DFT results

DFT (PBEsol) gives rhodium boride (Rh5B4) (P6_3/mmc) ([11-20] axis strained uniaxially by -1.5%) a total energy per atom referenced to zero strain of 1.485 meV/atom and a uniaxial stress σ (positive in tension) of -2.873 GPa.